- PdAuO<sub>2</sub> (Pmmm): DFT-r2SCAN mass density 10.11 g/cm3, E<sub>compound</sub> − E<sub>competing</sub> phases 112 meV per atom, cohesion energy 3.57 eV atom⁻¹, density of states at the Fermi level 0.22 per eV per atom
- GeS2 (I-43m): r2SCAN+rVV10 mass density 2.61 g/cm3, E<sub>compound</sub> − E<sub>competing</sub> phases 40 meV per atom, cohesion energy 3.76 eV atom⁻¹ [measured: GeS2 (phase not stated): density 3.09 g/cm³, cohesive energy 3.63 eV per atom (heats of formation)]
- BeGeN<sub>2</sub> (P-4m2): DFT-r2SCAN mass density 4.95 g/cm3, cohesion energy 5.08 eV atom⁻¹
- ordered GeTe<sub>0.25</sub>Se<sub>0.75</sub> (R3m): r2SCAN+rVV10 mass density 5.56 g/cm3, E<sub>compound</sub> − E<sub>competing</sub> phases 65 meV per atom, cohesion energy 3.49 eV atom⁻¹
- Li<sub>2</sub>V<sub>4</sub>O<sub>11</sub> (P-1): r2SCAN+U+rVV10 mass density 2.49 g/cm3, E<sub>compound</sub> − E<sub>competing</sub> phases 50 meV per atom
- Zr<sub>6</sub>Pb<sub>3</sub>C<sub>4</sub> (R3m): DFT-r2SCAN mass density 8.47 g/cm3, E<sub>compound</sub> − E<sub>competing</sub> phases 50 meV per atom, cohesion energy 6.40 eV atom⁻¹, density of states at the Fermi level 0.32 per eV per atom
- GdHg<sub>23</sub>Cd<sub>8</sub>PS<sub>31</sub> (Cm): r2SCAN+rVV10 mass density 6.80 g/cm3, E<sub>compound</sub> − E<sub>competing</sub> phases 69 meV per atom, cohesion energy 2.43 eV atom⁻¹
- NiPt<sub>6</sub>Zn<sub>2</sub> (Amm2): DFT-r2SCAN mass density 17.50 g/cm3, E<sub>compound</sub> − E<sub>competing</sub> phases 10 meV per atom, cohesion energy 4.97 eV atom⁻¹, density of states at the Fermi level 0.69 per eV per atom
- sodium scandium hafnium nitride NaSc6Hf2N9 (P-6m2, no. 187), spin polarization neglected: DFT-r2SCAN mass density 6.05 g/cm3, cohesion energy 6.48 eV atom⁻¹
- Cs<sub>5</sub>B<sub>2</sub>C<sub>4</sub> (C222<sub>1</sub>): r2SCAN+rVV10 mass density 2.41 g/cm3, E<sub>compound</sub> − E<sub>competing</sub> phases 137 meV per atom, cohesion energy 4.27 eV atom⁻¹, density of states at the Fermi level 0.50 per eV per atom
- Sn<sub>6</sub>SiO<sub>8</sub> (P6<sub>3</sub>mc): DFT-r2SCAN mass density 5.24 g/cm3, E<sub>compound</sub> − E<sub>competing</sub> phases 45 meV per atom, cohesion energy 4.81 eV atom⁻¹
- LaCuAl<sub>3</sub> (I4mm): DFT-r2SCAN mass density 4.80 g/cm3, E<sub>compound</sub> − E<sub>competing</sub> phases -31 meV per atom, cohesion energy 4.23 eV atom⁻¹, density of states at the Fermi level 0.27 per eV per atom